Computed values

La5 Si1 Te4 in I4/m, no. 87 by r2SCAN+rVV10 → nearest-neighbour bond length d(La–Si) 3.01 Å, nearest-neighbour bond length d(La–Te) 3.22 Å
C1 La2 Si1 in P1, no. 1 by r2SCAN → shortest C–C distance 1.31 Å, nearest-neighbour bond length d(La–C) 2.64 Å, nearest-neighbour bond length d(La–Si) 2.95 Å
Co2 Mo1 Nb2 Ta1 in Fmm2, no. 42 by r2SCAN → shortest Co–Co distance 2.46 Å, nearest-neighbour bond length d(Mo–Co) 2.58 Å, nearest-neighbour bond length d(Nb–Co) 2.58 Å, nearest-neighbour bond length d(Ta–Co) 2.59 Å
Pd1 Sn8 Sr2 in P4/mmm, no. 123 by r2SCAN → nearest-neighbour bond length d(Pd–Sn) 2.86 Å, shortest Sn–Sn distance 3.04 Å, nearest-neighbour bond length d(Sr–Sn) 3.40 Å
Ag1 Eu1 Gd1 Te3 in P2₁/m, no. 11 by r2SCAN+rVV10 → nearest-neighbour bond length d(Ag–Te) 2.83 Å, nearest-neighbour bond length d(Gd–Te) 3.07 Å, nearest-neighbour bond length d(Eu–Te) 3.28 Å
La1 Ni1 O1 P1 in P4/nmm, no. 129 by r2SCAN → nearest-neighbour bond length d(Ni–P) 2.24 Å, nearest-neighbour bond length d(La–O) 2.36 Å
HfZr2NiCu2In3 in Amm2 by r2SCAN → nearest-neighbour bond length d(Cu–In) 2.58 Å, nearest-neighbour bond length d(Ni–In) 2.65 Å, nearest-neighbour bond length d(Hf–Ni) 2.76 Å, nearest-neighbour bond length d(Zr–Ni) 2.81 Å
Ba1 Hg1 Sn1 Sr1 in F-43m, no. 216 by r2SCAN → nearest-neighbour bond length d(Ba–Hg) 3.58 Å, nearest-neighbour bond length d(Ba–Sn) 3.58 Å, nearest-neighbour bond length d(Sr–Hg) 3.58 Å
Cl1 Cu4 Na1 O9 P2 in P2₁/c, no. 14 by r2SCAN → nearest-neighbour bond length d(P–O) 1.52 Å, nearest-neighbour bond length d(Cu–O) 1.83 Å, nearest-neighbour bond length d(Na–O) 2.26 Å, nearest-neighbour bond length d(Cu–Cl) 2.41 Å
Fe6 Ge2 Si1 in P-62m, no. 189 by r2SCAN → nearest-neighbour bond length d(Fe–Si) 2.27 Å, nearest-neighbour bond length d(Fe–Ge) 2.41 Å
niobium monosulfide in Cm, no. 8 by r2SCAN → nearest-neighbour bond length d(Nb–S) 2.44 Å
Ag2 Ir1 Mg8 in Immm, no. 71 by r2SCAN → nearest-neighbour bond length d(Mg–Ir) 2.77 Å, shortest Mg–Mg distance 2.81 Å, nearest-neighbour bond length d(Mg–Ag) 2.82 Å